Within rev-vdW-DF2//r2SCAN+rVV10, the reaction O-H* + SiMe3(NMe2) → O-SiMe3* + HNMe2 (SiMe3(NMe2) = (dimethylamino)trimethylsilane) on disordered RuO₂ layer on Ru(0001), with 3.8 OH per nm² (a model of ruthenium's native oxide) (1.57 nm² supercell) (remark: r2SCAN+rVV10 missed its lab check on barriers; a structure isn't fully relaxed; includes a change of the surface's moments; includes a rearrangement of the surface; its electronic state is in doubt; one patch of a glass that a learned potential made; other bonds change too) is found to have an energy barrier with respect to the adsorbed state of 0.86 eV.
the reaction NbCp(CO)4* + H* → Nb(CO)4* + CpH* on Si-terminated NbSi2(10-12) was studied in harmonic transition-state theory on optB88-vdW//rev-vdW-DF2 (remark: the same calculation in rev-vdW-DF2 missed its lab check on barriers; the saddle is only one stage's, and another may be higher; the barrier may be far too high, as the path may not begin at the reactant's lowest pose; DFT didn't follow the whole path), where its log10(kf/s⁻¹) at 200 °C, per site at unit coverages equals -4.8, its log10(kf/s⁻¹) at 300 °C, per site at unit coverages equals -1.5 and its log10(kf/s⁻¹) at 400 °C, per site at unit coverages equals 0.8.
Within HSE06 on r2SCAN geometries, an O atom (bonded to 2 In and 1 Ga; 3.77 Å from the defect) at an O vacancy (charge 0; the missing O was bonded to 2 In and 1 Ga; nearest metals Ga at 1.8 Å, In at 1.8 Å, In at 2.7 Å, Ga at 2.9 Å and Zn at 3.3 Å) in underdense amorphous InGaZnO₄ of density 5.53 g/cm³ (remark: such values missed their lab check; a learned potential made the glass) is found to have a ¹⁷O quadrupole coupling C_Q (eQV_zz/h) of 3.96 MHz.
Within ωB97M-V//r2SCAN+rVV10, BCl₃/Ge(100)-p(2×2), clean surface with buckled dimers (undissociated, 0.78 molecules/nm²) (remark: the same calculation in r2SCAN+rVV10 missed its lab check; partly dissociated, with a bond stretched by over 18%; at best metastable, as a reacted form is lower in r2SCAN+rVV10) is found to have a ΔE_ads (negative means binding) of -1.04 eV.
H interstitial in 1:1:2 (In:Ga:Zn) amorphous In-Ga-Zn oxide (Δμ = 0 relative to ½H₂, EF = CBM, sample 7 with 162 atoms) was studied in HSE06 (relaxed in HSE06) (remark: a learned potential made the glass; not checked against measurements; corrected for the glass's own relaxation), where its minimum formation energy among the sites for charge +1 equals -0.93 eV.
Within RPBE//r2SCAN+rVV10, the reaction Ge2H6(g) → GeH3* + GeH3* (dissociative adsorption) at the two atoms of one dimer (bare Ge and bare Ge) on strained Si₀.₇₅Ge₀.₂₅(001)-(2×1):H, lattice-matched in plane to Si (−1.0%), with the reaction site excluded from the H coverage (2.36 nm² surface cell) (remark: not checked against measurements; one random arrangement of the alloy; other bonds change too; the product isn't quite the equation's) is found to have a reaction energy relative to the separated reactants of 0.17 eV.
an unsupported 6-cation-layer Hf₀.₅Zr₀.₅O₂ (001) slab cleaved from the centrosymmetric orthorhombic Pbcn phase (indexed using lattice parameters 5.0, 5.7 and 5.2 Å, alternating planes of hafnium and zirconium, uptake of 2 H₂O per 28 Å² cell on each face) was studied in r2SCAN+rVV10 (remark: not checked against measurements; sensitive to the arrangement of H), where its unsigned vacuum potential jump ΔV_vac between opposite faces equals 0.01 eV and its change in ionization potential relative to the bare film (from the bulk VBM, averaged over both surfaces) equals -0.48 eV.
the elementary step *Al(CH₃CH(CH₂)CH₃)(Me-amd) → *Al(Me-amd) + *CH₃CH(CH₂)CH₃ over Al/Rh-terminated RhAl(110) (Me-amd: N,N'-dimethylacetamidinate) was studied in rev-vdW-DF2 (remark: this method puts whole depositions too far uphill), where its ΔrE for separately adsorbed species equals 0.15 eV.
Within rev-vdW-DF2//r2SCAN+rVV10, the reaction Zn* + 2 F* + 2 Ga(NMe2)3(g) → Zn vacancy + Zn(NMe2)2(g) + 2 GaF(NMe2)2(g) at a top Zn atom (originally bonded to 4 F and 1 O) on fluorinated wurtzite ZnO(10-10), with 11.9 F per nm² (1.34 nm² cell) (remark: r2SCAN+rVV10 missed its lab check on which materials etch; the last uptake includes an O atom's return to its site; the surface is metastable, as it has a lower form) is found to have a net reaction energy per atom removed of 1.97 eV.
Within DFT (r2SCAN), a Ga atom (bonded to 4 O and 1 H; to 5 O without the defect; 2.03 Å from the defect) at an O vacancy holding two H (charge +2; as one H on metal and a hydroxyl; the missing O was bonded to 1 In and 3 Ga; nearest metals Ga at 1.9 Å, Ga at 2.2 Å, Ga at 2.3 Å, In at 2.5 Å and Ga at 3.6 Å) in non-crystalline In-Ga oxide of metal composition In:Ga = 1:5 (remark: such values missed their lab check; a learned potential made the glass) is found to have a ⁷¹Ga quadrupole coupling C_Q (eQV_zz/h) of 18.6 MHz and an asymmetry parameter η of the electric field gradient tensor of 0.40.
A Si atom (bonded to 2 O at 1.64 to 1.65 Å and 2 Si at 2.33 to 2.35 Å; 3.9 Å from the defect's centre; 0.8 Å into the Si0.75Ge0.25 from the interface) at interstitial H (charge +1; 1.4 Å into the amorphous SiO2 from the interface) in a stack of SiO₂/Si₀.₇₅Ge₀.₂₅(001) strained to Si was studied in HSE06 ΔSCF (remark: atoms' shifts narrowly missed their lab check; one small model of the interface; the alloy is an ordered stand-in; the frozen core made Si's shifts 12% too large in test molecules), where its Si 2p CLS vs. the mean BE in the defect-free Si₀.₇₅Ge₀.₂₅ interior equals 2.24 eV.
gaseous WF2 (name: tungsten difluoride) was studied in ωB97M-V//ωB97X-D3(BJ) (remark: a ground state's spin is unsure), where its energy of the optimised cation relative to the vertically ionised molecule equals -0.10 eV and its energy change on structural relaxation of the anion after vertical electron attachment equals -0.30 eV.
Within PBE0-D3(BJ)//ωB97X-D3(BJ), the gas-phase ion-pair formation e⁻ + Mo(MeCp)(CO)(NO) → Mo(CO)(NO)⁺ + MeCp⁻ + e⁻ (remark: not checked against measurements; the double hybrid and the other functionals disagree) is found to have a thermochemical onset at 0 K of 10.00 eV.
Within TASK, O vacancy near the amorphous Al₂O₃/amorphous SiO₂ interface (5.4 Å from interface 2 in a-Al₂O₃, coordinated by 2 Al) (remark: one site in one model; a nearby site is lower; a lower state of another sort isn't counted; includes a wider rearrangement of the stack; not converged with the cell's size; a lower structure may be missing; the same calculation in HSE06 missed its lab check) is found to have a U_eff (q = +1) of -1.19 eV.
Within rev-vdW-DF2, HNEtMe adsorbed on TiN(111), with a full layer of NH in the places of the next N (undissociated, 1.08 molecules/nm²) (remark: not checked against measurements; an idealized termination) is found to have a ΔE_ads (negative means binding) of -0.40 eV.
Within ωB97M(2)//PBE0-D3(BJ), the gas-phase reaction [PbBr2]2 → 2 PbBr2 (remark: not checked against measurements) is found to have a dissociation enthalpy ΔH at 298 K of 122.9 kJ mol⁻¹.